[HSE06-D3(BJ)//r²SCAN+rVV10] LaF3(0001), reaction La* + F* + Htfac(g) → La(tfac)* + HF(g) (tfac = trifluoroacetylacetonate) at a top La atom (originally bonded to 9 F), 1.33 nm² cell (remark: not checked against measurements): reaction energy of the ligand's uptake = -0.27 eV
[HSE06 on r²SCAN geometries] amorphous indium gallium oxide with an atomic In:Ga ratio of 1:2, Ga atom (bonded to 4 O; 2.40 Å from the defect) at interstitial H (charge +1; as a hydroxyl; nearest metals Ga at 2.2 Å, Ga at 2.4 Å, Ga at 2.5 Å, In at 2.9 Å and Ga at 3.3 Å) (remark: such values missed their lab check; a learned potential made the glass): quadrupole coupling C_Q of ⁷¹Ga = 27.9 MHz
[optB88-vdW//rev-vdW-DF2] the reaction SiCl3OH* → SiCl2OH* + Cl* on Si-terminated Mo3Si(110) precovered with 11.8 O per nm², 1.35 nm² cell (remark: the same calculation in rev-vdW-DF2 missed its lab check on clean surfaces' barriers; the layer has a lower arrangement that the search missed; the surface itself rearranges; the clean surface's value is doubtful): energy of the transition state less that on the clean surface, both relative to the gas = 0.54 eV
[HSE] near-interface interstitial H atom in the HfO₂-on-GaN(0001) stack, z = 2.4 Å into the GaN from interface 2, GaN N face (0001̄) against HfO₂, coordination 1 N (q = +1) and 3 Ga (q = -1) (remark: one site in one model; shallow levels aren't counted; its depth differs with its charge): stable charge across the gap of GaN = 1 e
[r²SCAN] amorphous indium gallium oxide with an atomic In:Ga ratio of 2:1, Ga atom (bonded to 4 O; 3.59 Å from the defect) at interstitial H (charge -1; as a hydroxyl; nearest metals Ga at 2.5 Å, In at 2.5 Å, In at 2.9 Å, In at 2.9 Å and Ga at 2.9 Å) (remark: not checked against measurements; a learned potential made the glass; metals trap two of the electrons, and in HSE06 such forms are almost never as stable as charge +1; includes a lasting rearrangement of the glass; without the cell's charged background, about 0.2 eV higher per unit of positive charge; with the core hole its sign may differ): initial-state Ga 1s binding-energy shift (relative to its element's mean in the defect-free film) = 0.14 eV, initial-state Ga 1s binding-energy shift (relative to the same atom without the defect) = 0.14 eV
[r²SCAN+rVV10] polar orthorhombic (Pca21) Hf0.5Zr0.5O2 with Se on 1.56% of the anion sites, stress-free, one quasi-random Hf16Zr16O63Se cell, single domain, axis 1 the long one and 3 along the polarization as counted from fluorite (remark: not checked against measurements): piezoelectric constant d33 = -2.3 pm/V, piezoelectric constant d31 = -2.5 pm/V, piezoelectric constant d32 = -2.0 pm/V, piezoelectric constant d15 = -1.6 pm/V, piezoelectric constant d24 = 7.6 pm/V, piezoelectric constant d33,f of a clamped film (along c) = -3.76 pm/V
[HSE] an O vacancy near the interface of Al2O3/SiO2 on Si(001), 2.6 Å into the amorphous SiO2 from interface 4, the lower (001) face of Si against SiO2, at a site bonded to 2 Si (remark: one site in one model; a metastable level; the defect moves or rebonds away from this site; this method missed its lab check): vertical level above valence band of Si (charge +2 to +1) = 0.78 eV, relaxation energy after the vertical transition (charge +2 to +1) = 0.35 eV, mass-weighted displacement ΔQ between the charge states (+2/+1) = 3.4 amu^½ Å
[r²SCAN] amorphous In-Ga-Zn-O (In:Ga:Zn = 1:4:1), In atom (bonded to 5 O; 3.62 Å from the defect) at an O vacancy holding one H (charge +1; as H on metal; the missing O was bonded to 1 In, 1 Ga and 1 Zn; nearest metals Ga at 1.9 Å, In at 2.1 Å, Zn at 2.2 Å, Ga at 3.5 Å and Zn at 3.6 Å) (remark: not checked against measurements; a learned potential made the glass; without the cell's charged background, about 0.2 eV higher per unit of positive charge; with the core hole its sign may differ): initial-state In 1s binding-energy shift (relative to its element's mean in the defect-free film) = 0.26 eV, initial-state In 1s binding-energy shift (relative to the same atom without the defect) = 0.08 eV
[CCSD(T)//ωB97X-D3(BJ)] gas-phase ion-pair formation e⁻ + GeH3(NHtBu) → GeH3⁻ + NHtBu⁺ (rearranged) + e⁻ (remark: not checked against measurements): thermochemical threshold energy at 0 K = 6.79 eV
[rev-vdW-DF2] CH₃OH on Br/Mo(321) at an Br precoverage of 6.3 atoms/nm², in-plane cell area 1.11 nm² (remark: this method missed its lab check on clean surfaces): adsorption energy (negative if bound) = -0.77 eV, change in adsorption energy from the clean surface (positive if weaker) = 0.27 eV
[TASK] interstitial H near the interface of Al2SiO5 on GaN(0001), 5.1 Å into the GaN from interface 2, the N face, (000-1), of GaN against Al2SiO5, bonded to 1 N at charge +1, bonded to 3 Ga at charge -1 (remark: one site in one model; shallow levels aren't counted): stable charge with the Fermi level at the VBM of GaN = 1 e, stable charge with the Fermi level at the CBM of GaN = -1 e
[r²SCAN+rVV10] Pca2_1 Hf₀.₅Zr₀.₅O₂(111) ferroelectric capacitor with Rh(111) electrodes under short-circuit boundary conditions, 6 cation planes thick, ordered alloy, fcc Rh strained to fit the film, abrupt single-domain model, polarization counted from cubic fluorite, with 1/2 O removed and 1/2 N added for each outermost cation at its top interface, polarized toward the top interface, at the interface that the polarization points toward (remark: not checked against measurements): areal density of contacts from the film's Zr to the electrode's Rh = 19.9 per nm², shortest length of contacts from the film's Zr to the electrode's Rh = 2.65 Å, mean length of contacts from the film's Zr to the electrode's Rh = 3.30 Å, areal density of contacts from the film's Hf to the electrode's Rh = 17.7 per nm², shortest length of contacts from the film's Hf to the electrode's Rh = 2.75 Å, mean length of contacts from the film's Hf to the electrode's Rh = 3.17 Å